{"compound": "Co6Pt3TaTi2", "space_group": "Pmm2, no. 25", "method": "AM05", "near-Fermi-level density of states (DOS, window half-width ≈ 0.4 eV) [states/eV per atom]": 0.909}
{"compound": "ordered GaSe0.75S0.25", "space_group": "P3m1, no. 156", "method": "DFT-r2SCAN", "remark": "doubtful: it includes the strain energy of another functional's geometry", "formation energy [eV per atom]": -0.70}
{"compound": "CdHg2Se4Sn", "space_group": "Pmmm, no. 47", "system": "ε_biax = -3% in the (001) plane", "method": "vdW-DF-cx", "theoretical band gap [eV]": 0.00}
{"compound": "zirconium nitride", "space_group": "P63/mmc, no. 194", "system": "under uniaxial strain of +0.75% in the [11-20] direction", "method": "DFT-PBEsol", "remark": "doubtful", "mean carrier speed at the Fermi energy [10⁵ m/s]": 4.761}
{"compound": "ordered Sn0.25Si0.75", "space_group": "P-4m2, no. 115", "system": "ε_biax = +1.5% in the (001) plane", "method": "DFT-PBE", "atomic volume [Å^3/atom]": 24.3}
{"compound": "Pb4S2SeTe", "space_group": "Pm", "method": "rev-vdW-DF2", "conduction-band effective mass [m_0]": 0.26}
{"compound": "ordered Hg0.5Zn0.5S", "space_group": "P3m1, no. 156", "method": "PET-OMat-S (machine-learned potential)", "atomic volume [Å^3/atom]": 23.4}
{"compound": "MgGeO2", "space_group": "P4mm", "method": "LAK", "harmonic mean of the directional hole effective masses [m_0]": 1.614}